SiO2(101) surface (α-cristobalite) bearing 4.9 OH/nm² as single silanols, reaction O-H* + Mn(iPr-amd)2 → O-Mn(iPr-amd)* + HiPr-amd (first ligand exchange; iPr-amd = N,N'-diisopropylacetamidinato), 1.63 nm² slab cell
functional: rev-vdW-DF2//r2SCAN+rVV10
remark: not checked against measurements
energy of adsorption before reaction, with negative values for bound states: -1.08 eV